Within derived from a search for surface states (r²SCAN+rVV10), LiIn2S3I (Cm, monoclinic) is found to have a surface band gap relative to the bulk gap with the same functional of 100 %.